First-principles data

We ran r2SCAN+rVV10 on PbTl2I4 [C2/m] and found that its me* (DOS) is 0.27 m_0, its effective density of states in the conduction band at room temperature is 3.4e+18 per cm³, its spacing of the two lowest CBs is 0.91 eV, its hole effective mass mh* is 0.46 m_0, its hole density-of-states effective mass is 0.47 m_0 and its effective density of states in the valence band at room temperature is 8e+18 per cm³.

We ran r2SCAN+rVV10 on InYbBa3S6 [R-3c] and found that its centroid of the occupied In 5s PDOS (E_VBM = 0) is -6.06 eV, its 5p orbital population per In atom (occupied states) is 1.7, its 3p orbital population per S atom (occupied states) is 5.1 and its centroid of the occupied S 3p PDOS (E_VBM = 0) is -1.46 eV.

When PtMg2Si2 [C2/m] is calculated with r2SCAN, the unscreened intraband plasma energy is 4.59 eV, the smallest eigenvalue of the unscreened plasma frequency tensor is 3.35 eV, the ħω of the lowest plasmon is 17.21 eV, the solar absorptance at zero transmittance is 45 %, the daylight transmittance of a 10 nm film is 25 % and the bandwidth of hyperbolic dispersion is 0.00 eV.

When GaIn2Mg3Ca3 [P-62m] is calculated with r2SCAN, the average Bader volume per Ca atom is 15.9 Å^3, the average Bader volume per Mg atom is 11.3 Å^3, the average Bader volume per In atom is 52.0 Å^3 and the average Bader volume per Ga atom is 51.0 Å^3.

We ran r2SCAN on V2WRu [Fm-3m] and found that its DOS(EF) is 0.34 per eV per atom.

When La3AsP2 [I4/mmm] is calculated with r2SCAN+rVV10, the λ at the reflectance dip is 480 nm and the dip reflectivity R_dip is 29 %.

When TcNa2F7 [C2/c] is calculated with r2SCAN, the magnetic moment is 0.0 μB/atom.

We ran r2SCAN+rVV10 on AuLa5Te4 [I4/m] and found that its DOS(EF) is 0.41 per eV per atom.

We ran r2SCAN on Zn4Cu2Ni3 [C2/m] and found that its (ρλ)_max (worst transport axis) is 12.7 ×10⁻¹⁶ Ω m².

We ran r2SCAN+U on MnAl2Sb2P6O24 [P21/c] and found that its calculated energy gap is 3.1 eV.

When FeTb2LiO6 [R-3] is calculated with r2SCAN+U, the 5d orbital population per Tb atom (occupied states) is 1.2, the centroid of the occupied Tb 5d PDOS (E_VBM = 0) is -2.83 eV, the 3d orbital population per Fe atom (occupied states) is 5.6, the centroid of the occupied Fe 3d PDOS (E_VBM = 0) is -5.56 eV, the 2p orbital population per O atom (occupied states) is 4.9 and the centroid of the occupied O 2p PDOS (E_VBM = 0) is -2.32 eV.

We ran r2SCAN+rVV10 on MnTi4Te8 [C2/m] and found that its 5p orbital population per Te atom (occupied states) is 4.5 and its band center ε_5p − EF of occupied Te states is -3.11 eV.

We ran r2SCAN on SnGa3Cu4Y2 [P-4m2] and found that its λ at the reflectance dip is 400 nm and its dip reflectivity R_dip is 44 %.

When Fe4TiZr2As4 [Pm] is calculated with r2SCAN, the Zr 4d PDOS at EF (states/eV/Zr atom) is 0.43, the Ti 3d PDOS at EF (states/eV/Ti atom) is 0.68, the Fe 3d PDOS at EF (states/eV/Fe atom) is 0.49, the As 4s PDOS at EF (states/eV/As atom) is 0.008 and the As 4p PDOS at EF (states/eV/As atom) is 0.088.

When CuHf4C3 [P63/mmc] is calculated with r2SCAN, the average Bader volume per Hf atom is 12.2 Å^3, the average Bader volume per Cu atom is 20.9 Å^3 and the average Bader volume per C atom is 13.9 Å^3.

When SrPdSn6 [Amm2] is calculated with r2SCAN, the 4d orbital population per Pd atom (occupied states) is 9.3, the band center ε_4d − EF of occupied Pd states is -3.42 eV, the 5s orbital population per Sn atom (occupied states) is 1.6, the band center ε_5s − EF of occupied Sn states is -6.83 eV, the 5p orbital population per Sn atom (occupied states) is 2.6 and the band center ε_5p − EF of occupied Sn states is -2.95 eV.

When Ba6Fe8S15 [I4/m] is calculated with r2SCAN, the magnetic moment is 0.0 μB/atom.

When HoNiAl4 [Cmcm] is calculated with r2SCAN, the average Bader volume per Ho atom is 16.7 Å^3, the average Bader volume per Ni atom is 27.6 Å^3 and the average Bader volume per Al atom is 14.2 Å^3.

When Au8Pd2Y [C2/m] is calculated with r2SCAN, the DOS(EF) is 0.37 per eV per atom.

We ran r2SCAN on PtRh2Ni [P4/mmm] and found that its shortest Ni–Pt bond length is 2.66 Å and its first-neighbor distance r(Rh–Rh) is 2.66 Å.

We ran r2SCAN on MgTe2O5 [Pbcn] and found that its B/G is 1.64, its longitudinal elastic wave velocity (vl) is 4.81 km s⁻¹, its transverse sound velocity is 2.79 km s⁻¹, its average elastic wave velocity vm is 3.10 km s⁻¹, its θ_Debye is 377 K and its minimal lattice thermal conductivity (k_min) is 0.97 W/mK.

We ran r2SCAN on Co3Fe4 [R3m] and found that its unscreened intraband plasma energy is 6.60 eV, its smallest eigenvalue of the unscreened plasma frequency tensor is 6.38 eV, its ħω of the lowest plasmon is 6.97 eV, its Q_LSP (−ε′/ε″) at 633 nm is 0.17, its solar absorptance at zero transmittance is 36 % and its daylight transmittance of a 10 nm film is 24 %.

When TaMnCuO6 [P42nm] is calculated with r2SCAN+U, the heat of formation is -2.0 eV/atom.

When LiV2F10·2H2O [P1] is calculated with r2SCAN+U+rVV10, the Vzz at the Li nucleus is 0.09 ×10²¹ V/m², the EFG asymmetry parameter η at the Li site is 0.15, the size of the Li NMR quadrupolar coupling CQ is 0.087 MHz and the Li NQR frequency ν_NQR (highest line) is 0.044 MHz.